Computed values

According to r2SCAN+rVV10, Ag3OsBr2Cl6 (space group C2/m) has a mean Bader charge (Ag) of 0.62 e, a mean Bader charge (Os) of 1.58 e, a mean Bader charge (Br) of -0.41 e and a mean Bader charge (Cl) of -0.44 e. According to DFT-r2SCAN, HfZrPd3 (space group C2/m) has a mean Bader charge (Hf) of 1.62 e, a mean Bader charge (Zr) of 1.55 e and a mean Bader charge (Pd) of -1.06 e. At the DFT-r2SCAN level, TiNb7 (space group I4/mmm) shows a mean Bader charge (Ti) of 0.92 e and a mean Bader charge (Nb) of -0.13 e. According to r2SCAN+rVV10, Ba8As5H (space group I-4) has a mean Bader charge (Ba) of 1.26 e, a mean Bader charge (As) of -1.86 e and a mean Bader charge (H) of -0.79 e.